Calculations on a (210)-oriented surface of WFeB [Pnma, #62] with r2SCAN meta-GGA (remark: on (210), next to W) yield a kinetic barrier to dissociation of surface-bound H₂ with the r2SCAN meta-GGA of 0.18 eV and an E_TS(H₂ dissociation, r²SCAN) of -0.42 eV.

With r2SCAN meta-GGA, we obtain for a (311)-oriented surface of BiNi₂O₄ [Fd3̄m, #227] (remark: on (311), next to Ni and O) a kinetic barrier to dissociation of surface-bound H₂ with the r2SCAN meta-GGA of 0.58 eV, an activation barrier E_a for dissociative adsorption of H₂(g) calculated with the r2SCAN functional of 0.432 eV and an E_TS(H₂ dissociation, r²SCAN) of 0.43 eV.

With r2SCAN meta-GGA, we obtain for a (010)-oriented surface of Zr₃AlO [Cmcm, #63] (remark: on (010), next to Zr) a kinetic barrier to dissociation of surface-bound H₂ with the r2SCAN meta-GGA of 0.07 eV, an E_TS(H₂ dissociation, r²SCAN) of -0.35 eV and an adsorption energy ΔE_ads of H₂ dissociated into neighboring fragments, calculated with r2SCAN of -1.99 eV.

With r2SCAN meta-GGA, we obtain for a (101̄4)-oriented surface of HfTiN₂ [R3̄m, #166] (remark: on (10−14), next to Hf) a kinetic barrier to dissociation of surface-bound H₂ with the r2SCAN meta-GGA of 0.55 eV, an activation barrier E_a for dissociative adsorption of H₂(g) calculated with the r2SCAN functional of 0.417 eV, an adsorption energy ΔE_ads of H₂ dissociated into neighboring fragments, calculated with r2SCAN of -0.40 eV and an E_TS(H₂ dissociation, r²SCAN) of 0.42 eV.

With r2SCAN meta-GGA, we obtain for a (010)-oriented surface of Mg₂ZnTe₃ [Cc, #9] (remark: on (010), next to Te and Zn) a kinetic barrier to dissociation of surface-bound H₂ with the r2SCAN meta-GGA of 1.40 eV, an activation barrier E_a for dissociative adsorption of H₂(g) calculated with the r2SCAN functional of 1.295 eV, an adsorption energy ΔE_ads of H₂ dissociated into neighboring fragments, calculated with r2SCAN of 1.17 eV and an E_TS(H₂ dissociation, r²SCAN) of 1.29 eV.

With r2SCAN meta-GGA, we obtain for a (110)-oriented surface of FeTaO₄ (iron(III) tantalate) [I4₁md, #109] (remark: on (110), next to O and Ta) a kinetic barrier to dissociation of surface-bound H₂ with the r2SCAN meta-GGA of 0.87 eV, an activation barrier E_a for dissociative adsorption of H₂(g) calculated with the r2SCAN functional of 0.68 eV and an E_TS(H₂ dissociation, r²SCAN) of 0.68 eV.

Calculations on a (112̄3)-oriented surface of Zr₉O₂N₄ [P3̄c1, #165] with r2SCAN meta-GGA (remark: on (11−23), next to Zr) yield a kinetic barrier to dissociation of surface-bound H₂ with the r2SCAN meta-GGA of 0.03 eV, an adsorption energy ΔE_ads of H₂ dissociated into neighboring fragments, calculated with r2SCAN of -2.26 eV and an E_TS(H₂ dissociation, r²SCAN) of -0.39 eV.

With r2SCAN meta-GGA, we obtain for a (010)-oriented surface of perovskite CdVO₃ [Pnma, #62] (remark: on the CdO side of (010), nearest to Cd and O) a kinetic barrier to dissociation of surface-bound H₂ with the r2SCAN meta-GGA of 0.04 eV and an E_TS(H₂ dissociation, r²SCAN) of -0.06 eV.

Calculations on a (101̄4)-oriented surface of rhombohedral LaCuO₃ with r2SCAN meta-GGA (remark: on (10−14), next to La and O) yield a kinetic barrier to dissociation of surface-bound H₂ with the r2SCAN meta-GGA of 0.69 eV, an activation barrier E_a for dissociative adsorption of H₂(g) calculated with the r2SCAN functional of 0.6 eV, an adsorption energy ΔE_ads of H₂ dissociated into neighboring fragments, calculated with r2SCAN of 0.58 eV and an E_TS(H₂ dissociation, r²SCAN) of 0.60 eV.

Calculations on a (100)-oriented surface of Bi₃Ir₃O₁₁ [Pn3̄, #201] with r2SCAN meta-GGA (remark: on (100), next to Ir) yield a kinetic barrier to dissociation of surface-bound H₂ with the r2SCAN meta-GGA of 0.31 eV and an E_TS(H₂ dissociation, r²SCAN) of -0.48 eV.

With r2SCAN meta-GGA, we obtain for a (112̄0)-oriented surface of wurtzite zinc sulfide (remark: on (11−20), next to S and Zn) a kinetic barrier to dissociation of surface-bound H₂ with the r2SCAN meta-GGA of 1.18 eV, an activation barrier E_a for dissociative adsorption of H₂(g) calculated with the r2SCAN functional of 1.125 eV, an adsorption energy ΔE_ads of H₂ dissociated into neighboring fragments, calculated with r2SCAN of 0.91 eV and an E_TS(H₂ dissociation, r²SCAN) of 1.13 eV.

Calculations on the (100) surface of NbGaGe [Fdd2] with r2SCAN meta-GGA (remark: on (100), next to Nb) yield a kinetic barrier to dissociation of surface-bound H₂ with the r2SCAN meta-GGA of 0.28 eV and an E_TS(H₂ dissociation, r²SCAN) of -0.14 eV.